{"compound": "ordered Mo0.5W0.5Ir2Si", "space_group": "P4/mmm, #123", "method": "PET-OMat-S (machine-learned potential)", "remark": "without LO-TO splitting", "highest-frequency Γ mode without LO–TO splitting [cm^-1]": 393}
{"compound": "WSn4C5", "space_group": "P3m1", "method": "PET-MAD-S 1.6 (machine-learned potential)", "elastic stiffness coefficient c44 [GPa]": 54.77, "Hill-averaged Poisson ratio": 0.302, "longitudinal wave speed c_L in a polycrystal [km s⁻¹]": 5.601, "polycrystalline transverse sound velocity [km s⁻¹]": 2.982, "Debye temperature from elastic constants [K]": 398.3}
{"compound": "C4H6N4O3Se2", "space_group": "P-1, #2", "system": "(100)-plane biaxial strain: -1.6%", "method": "HISS", "calculated E_g^dir [eV]": 4.651}
{"compound": "AgMo", "space_group": "R-3m, #166", "method": "rSCAN", "volume [Å³ per atom]": 16.2}